Simulation summary

DFT (PBEsol) gives tetragonal F5Rb2Ti [P4/mmm, no. 123] a magnetization M of 0.1 μ_B/atom.

DFT (PBEsol) predicts that orthorhombic Ba3O8Pb2Sr [Amm2, no. 38] (on the lattice of Ba3SrSn2O8) (remark: doubtful) has a direction-averaged hole mass mh (harmonic mean) of 0.575 m0.